With transition-state theory on optB88-vdW//r²SCAN+rVV10, we obtain for the reaction Mo(CO)6 → Mo(CO)5* + CO on Si-H-terminated α-cristobalite SiO₂(101) (4.9 groups/nm²) (at a gas pressure of 10 Pa, in a 1.63 nm² simulation cell) (remark: r2SCAN+rVV10 missed its lab check on sticking probabilities; a lower path may exist; the saddle may be that of another motion) a log10(net TOF / s⁻¹) at 150 °C, without competing reactions of -12.2, a log10(net TOF / s⁻¹) at 250 °C, without competing reactions of -9.7, a log10(net TOF / s⁻¹) at 350 °C, without competing reactions of -8.0 and a log10(net TOF / s⁻¹) at 450 °C, without competing reactions of -6.7.